## TiNb2TaC4 (P2/m, no. 10), uniaxial [100] strain of +1.5%
LAK results
density of states within about 0.2 eV of the Fermi energy: 0.329 states/eV per atom

## AuPd4In3 (P-6m2)
PBE results
remark: doubtful
density of states within about 0.2 eV of the Fermi energy: 0.614 states/eV per atom

## Sr2NbZrO6 (P4/mmm, no. 123), pressurized to 10 GPa
PBEsol results
density of states within about 0.2 eV of the Fermi energy: 0.193 states/eV per atom

## SrMg (Pm-3m, no. 221), pressurized to 2 GPa
PBE results
density of states within about 0.2 eV of the Fermi energy: 0.838 states/eV per atom
average Fermi velocity: 4.706 10⁵ m/s

## FeCoNi (P2/m), -0.8% uniaxial strain along [001]
PBEsol results
density of states within about 0.2 eV of the Fermi energy: 0.810 states/eV per atom
spin polarization near E_F: -61.55 %
largest local spin magnetic moment μ_spin: 2.629 μB

## TiGePTe2, two-dimensional crystal, +2% in-plane biaxial strain
PBE results
density of states within about 0.2 eV of the Fermi energy: 0.418 states/eV per atom

## Hf4AuCu (C2/m, no. 12), (001) in-plane biaxial strain of -2%
PBEsol+SOC results
density of states within about 0.2 eV of the Fermi energy: 0.502 states/eV per atom

## B2 NiMn (Pm-3m)
PBEsol results
density of states within about 0.2 eV of the Fermi energy: 0.775 states/eV per atom
average Fermi velocity: 3.461 10⁵ m/s
spin polarization near E_F: -63.57 %
largest local spin magnetic moment μ_spin: 3.329 μB

## HfZrN2 (P4/mmm, no. 123), (001) in-plane biaxial strain of -0.8%
PBE results
density of states within about 0.2 eV of the Fermi energy: 0.313 states/eV per atom
average Fermi velocity: 10.00 10⁵ m/s
E(ε) − E(0): 2.824 meV per atom
half-trace of the in-plane stress tensor (compression negative): -4.904 GPa

## MnFePd3Co3 (Amm2, no. 38)
PBEsol results
density of states within about 0.2 eV of the Fermi energy: 0.973 states/eV per atom
spin polarization near E_F: -58.72 %
largest local spin magnetic moment μ_spin: 3.349 μB

## D022 VNi3, pressurized to 4 GPa
PBEsol results
density of states within about 0.2 eV of the Fermi energy: 0.674 states/eV per atom
average Fermi velocity: 2.685 10⁵ m/s

## Co2RuAl (Fm-3m, no. 225)
PBE results
density of states within about 0.2 eV of the Fermi energy: 0.645 states/eV per atom
average Fermi velocity: 3.558 10⁵ m/s
spin polarization near E_F: -15.37 %
largest local spin magnetic moment μ_spin: 1.521 μB

## SrAl2NbO6 (I-42m, no. 121)
PBE+U results
density of states within about 0.2 eV of the Fermi energy: 0.487 states/eV per atom

## Ti4AgCu3 (Amm2, no. 38), (001) in-plane biaxial strain of +2%
RPBE results
density of states within about 0.2 eV of the Fermi energy: 0.599 states/eV per atom

## EuNi2Ge2 (I4/mmm, no. 139)
PBE results
remark: doubtful
density of states within about 0.2 eV of the Fermi energy: 1.322 states/eV per atom
spin polarization near E_F: 45.81 %

## Hf2ZrCN (R3m, no. 160), under biaxial strain of -1.5% in the (0001) plane, other dimensions fixed
r²SCAN results
density of states within about 0.2 eV of the Fermi energy: 0.671 states/eV per atom
E(ε) − E(0): 9.785 meV per atom
half-trace of the in-plane stress tensor (compression negative): -7.108 GPa

## ScHf2Nb (Pmm2)
PBE results
density of states within about 0.2 eV of the Fermi energy: 0.941 states/eV per atom
average Fermi velocity: 2.898 10⁵ m/s

## WN (tungsten mononitride) (P6_3/mmc, no. 194)
PBE results
density of states within about 0.2 eV of the Fermi energy: 0.327 states/eV per atom
relative energy E_rel (reference: I4/mmm structure): -101.7 meV per atom

## AgCd (Pm-3m, no. 221)
LDA results
density of states within about 0.2 eV of the Fermi energy: 0.246 states/eV per atom
average Fermi velocity: 15.70 10⁵ m/s

## LiC (P6_3/mmc, no. 194)
PBEsol results
density of states within about 0.2 eV of the Fermi energy: 0.445 states/eV per atom
relative energy E_rel (reference: Immm structure): 2073 meV per atom

## CoNiIn (P3m1, no. 156)
PBEsol results
density of states within about 0.2 eV of the Fermi energy: 1.025 states/eV per atom
spin polarization near E_F: -46.70 %
largest local spin magnetic moment μ_spin: 1.045 μB

## TaRu2Al (P4/mmm, no. 123)
PBEsol results
density of states within about 0.2 eV of the Fermi energy: 0.241 states/eV per atom
average Fermi velocity: 4.504 10⁵ m/s

## CdSnN2 (cadmium tin nitride) (P3m1, no. 156)
LAK results
density of states within about 0.2 eV of the Fermi energy: 0.120 states/eV per atom

## Mg3Cu3Bi4 (P-43m)
LDA results
density of states within about 0.2 eV of the Fermi energy: 0.412 states/eV per atom